Simulation summary

compound, symmetry, case, functional, volume strain ε_V [%]
C4GeSn5, "R3m, #160", at 10 GPa, PBEsol, -8.780
Bi2O6RuV, "P4/mmm, #123", at 4 GPa, PBEsol, -1.853
Ruddlesden-Popper O4Sr2Zr, -, at 4 GPa, PBEsol, -2.884
AsBaPSn2, "P4mm, #99", at 3 GPa, r2SCAN, -7.201
Ta2CrN3, P-62m, at 12 GPa, PBEsol, -3.418
SrTi2GeO6, P4/mmm, at 2 GPa, PBEsol, -1.018
CuGaSSe, "Cc, #9", at 2 GPa, PBEsol, -2.363
Te (tellurium), "C2/m, #12", at 1 GPa, PBEsol, -1.871
Cu3SbSe4, "R3m, #160", at 4.5 GPa, PBE, -6.572
Li2NbO6Ta, "R3, #146", at 2 GPa, PBEsol, -1.550
As3CuMg4, "P-6m2, #187", at 2 GPa, PBEsol, -3.904
MoS4Ta, "P-6m2, #187", at 1.5 GPa, PBE+D3(BJ), -2.599
KLiO6Ta2, "R3, #146", at 9 GPa, PBEsol, -7.871
B3C3MoNb5, "P3m1, #156", at 2.5 GPa, r2SCAN, -0.897